At the PET-OMAD-S (machine-learned potential) level, MoN₂Nb (space group P3̄m1) shows an average volume per atom of 10.2 Å^3/atom. At the PBE+U level, GdKS₄Si (space group P2₁/m) shows an average volume per atom of 25.6 Å^3/atom.